Calculated properties

crystal, space group, method, theoretical density [g/cm^3], energy above the lowest-energy combination of other phases [meV per atom], experiment
Fe₂GeO₄, "Fd3̄m, cubic", r2SCAN+U, 5.50, -43, "density 5.51 g/cm³ (spinel, X-ray density, natural brunogeierite)"